## Cu2 Sr2 Zn1 [No. 12], Li replacing Cu, sublattice concentration 1/14
GGA-PBEsol results
substitution energy E_sub: 0.2 eV